## NaSr2O6I [R-3]
LDA results
energy of formation: -2.1 eV per atom

## barium diselenide (BaSe$_{2}$) [C2/c, #15]
r2SCAN results
calculated smallest direct gap: 1.136 eV

## PbHgS$_{2}$ [P3m1, #156], constrained to the CdHgS$_{2}$ lattice
PBEsol results
lowest optical phonon at the zone centre (negative if imaginary): -44.41 cm⁻¹

## Sr2CdB2O6 [C2/m]
HISS results
shear modulus (Hill average): 44.97 GPa
Young's modulus (Hill average): 118.3 GPa
highest zone-centre vibration of the computed cell: 1322 cm⁻¹
Poisson's ratio (Hill average): 0.315
longitudinal speed of sound in a polycrystal: 5.771 km/s
transverse speed of sound in a polycrystal: 2.998 km/s

## TaNb$_{5}$ [C2/m, #12]
optB86b-vdW results
density of states within about 0.2 eV of the Fermi level: 1.481 states/eV per atom

## SnHf$_{2}$SiO$_{8}$ [C2/m, #12]
PBEsol results
remark: without LO-TO splitting
top optical phonon: 800 cm⁻¹

## TiPtPd [P4/nmm, #129]
PBEsol results
energy of formation: -0.8 eV per atom

## YScP$_{2}$ [R-3m, #166]
PBEsol results
elastic constant C33: 159.9 GPa
elastic constant C44: 80.49 GPa
Poisson's ratio (Hill average): 0.233
longitudinal speed of sound in a polycrystal: 6.678 km/s
transverse speed of sound in a polycrystal: 3.941 km/s
elastic Debye temperature: 479.2 K

## Ba$_{2}$SrInN [P4/mmm, #123]
r2SCAN results
resistivity times mean free path, ρλ (along c): 14.85 10⁻¹⁶ Ω m²

## Ti$_{4}$GaC$_{2}$Se [P-6m2, #187]
r2SCAN results
resistivity from phonons at 300 K (in the basal plane): 16.64 μΩ cm
resistivity from phonons at 300 K (along c): 37.00 μΩ cm
electron-phonon coupling constant λ: 0.184
electrons' mean free path at 300 K: 12.01 nm

## La$_{2}$In$_{2}$TeSe$_{3}$ [Pm, #6]
TPSSh results
calculated band gap: 0.3 eV

## Sr$_{2}$Ag [Pnnm, #58], at 2 gigapascals
PBEsol results
remark: without LO-TO splitting
top optical phonon: 146 cm⁻¹

## Mg$_{2}$La$_{2}$CuAgP$_{4}$ [Cm, #8]
r2SCAN results
lowest optical phonon at the zone centre (negative if imaginary): 72.95 cm⁻¹

## InGa$_{2}$Sb$_{3}$ [Imm2, #44]
PET-OMat-S (machine-learned potential) results
volume: 32 Å³ per atom

## FrYSe2 [R-3m], +1.6% uniaxial strain along [11-20]
r2SCAN+SOC results
volume: 34 Å³ per atom

## MgCu$_{2}$SiS$_{2}$TeSe [P1, #1]
r2SCAN results
volume: 21 Å³ per atom